First-principles data

adsorbed CHC on Ru(0001) with preadsorbed O at 3.9 atoms/nm², slab cell with a surface area of 1.02 nm²
functional: rev-vdW-DF2
remark: this method missed its lab check on clean surfaces
formation energy (reference species: CH4(g), H2(g)): 2.49 eV
ΔE_ads relative to the clean surface (positive = weaker adsorption): 0.65 eV

an isolated pair of neutral Ne and Ba atoms, lowest electronic state found, relative to the separate atoms
functional: scalar-relativistic LDA
remark: not checked against measurements
interatomic potential at 0.6 Å: 615.4 eV
interatomic potential at 0.7 Å: 379.7 eV
interatomic potential at 0.8 Å: 232.1 eV
interatomic potential at 0.9 Å: 143.0 eV
interatomic potential at 1 Å: 90.35 eV
interatomic potential at 1.1 Å: 59.05 eV

reduced-density amorphous InGaZnO4 (ρ = 4.75 g cm⁻³), Zn atom (bonded to 4 O at 1.93 to 2.02 Å), melt-quench model no. 3, without defects
functional: LAK on r²SCAN geometries
remark: such values missed their lab check; a learned potential made the glass
⁶⁷Zn quadrupole coupling C_Q (eQV_zz/h): -16.3 MHz

diamond cubic Si, F–Bi complex (F(i)–Bi(Si)), charge 0, atom: Bi with 4 Si at 2.62 to 2.75 Å, part of the defect
functional: HSE06 ΔSCF on r²SCAN geometries
remark: such values missed their lab check, which had only other elements; one k-point can split like atoms by about 0.3 eV; the frozen core may make Bi's shifts too large
Bi 4f core-level binding energy shift relative to substitutional Bi on the Si site in charge state +1: -0.64 eV

the gas-phase reaction Si(SiMe3)(NMe2)3 → Si(NMe2)3 + SiMe3
functional: r²SCAN-D4//PBE0-D3(BJ)
bond dissociation enthalpy (BDE) at 298 K: 296.8 kJ/mol

Al substituting for Si at the coincidence interface of Si-terminated CoSi2(111) with Ru(0001), one solute atom per 0.86 nm², matched at 7:13 surface cells, rotated by 5.2°, Ru strained by 2% and 2%
functional: r2SCAN meta-GGA
remark: not checked against measurements; an idealized interface, with no sites tried inside the Ru
lowest segregation energy, referenced to a substitutional site in bulk CoSi2 (negative values favour segregation): -0.35 eV

single Sr atom on freestanding graphene with a H-terminated four-atom hole (one C and its three neighbours), one H on each of 6 rim atoms
functional: rev-vdW-DF2 on r²SCAN+rVV10 geometries
remark: the same calculation in r2SCAN+rVV10 missed its lab check
depth of the deepest binding site below the free-atom energy (positive if bound): 2.22 eV
transition-state energy for penetration relative to the free atom: -1.32 eV
lowest-energy-site energy with respect to an adatom on the pristine monolayer: -1.29 eV
transition-state energy of through-layer migration, adatom on the pristine layer as reference: -0.38 eV

free-standing (011) slab of monoclinic (P21/c) HfO2 with 8 cation layers, pristine surfaces, ε_biaxial = +1.5%
functional: one-shot HSE06 on r²SCAN+rVV10 orbitals and geometries
remark: this method missed its lab check; the k-mesh can miss a band edge
E_vac − E_VBM(bulk) averaged over both surfaces: 6.98 eV

Hf/C co-substituted zinc-blende AlN with cation-site Hf and anion-site C fractions of 4.17% and 4.17% respectively, stress-free, Al46Hf2C2N46 SQS supercell, one configuration
functional: DFT (PBEsol)
remark: not checked against measurements
energy above the wurtzite phase: 54.2 meV per formula unit

La-doped antipolar orthorhombic Pbca Hf0.5Zr0.5O2 with 6.25% La on the cation sites and 1.56% charge-compensating O vacancies on the O sites, Hf15Zr15La2O63 SQS supercell, one configuration, matched to the polar phase's (111) plane at +2% biaxial strain, own lowest-energy orientation
functional: r²SCAN+rVV10
remark: not checked against measurements
relative energy with respect to the ferroelectric Pca2_1 film: -9.8 meV per formula unit

Si etch reaction in which HF2⁻(aq) accompanied by NH4⁺(aq) cleaves the Si-Si bond of the model cluster SiH2(SiH3)-SiH3, 3 extra explicit H2O, [preassociated etchant] = 1 M, associative mechanism
functional: DLPNO-CCSD(T)/CBS//B3LYP-D4 plus ωB97M-V/SMD solvation
remark: this method missed its lab check
G(reactant complex) − G(separated reactants) at 25 °C: 30.2 kJ/mol
free energy of activation from the separated reactants to the first transition state at 25 °C (Si–F bond formation with 2 hydrogen transfers): 90.1 kJ/mol
Gibbs free energy of the intermediate (adduct) relative to the separated reactants at 25 °C: 82.1 kJ/mol
free-energy change at 25 °C on going from the separated reactants to the second transition state (in which Si–Si breaks and H is transferred): 108.9 kJ/mol
free energy of the product complex with respect to the isolated reactants at 25 °C: -49.4 kJ/mol

thermal ALD of Rh on Rh(111) using Rh(hfac)(CO)2 followed by H2O2, doses: 10 Pa for 2 s then 100 Pa for 10 s, with 5 s purges, hfac: hexafluoroacetylacetonate
functional: a mean-field microkinetic model on r²SCAN+rVV10//rev-vdW-DF2 (worse than guessing on published processes)
remark: this model missed its lab check; depends on steps whose barriers are unknown; the model has no sink for the precursor's carbon, so any that stays limits growth; the slab's lower magnetic state isn't used
ALD window start temperature (temperature scan 50 to 400 °C): 250 °C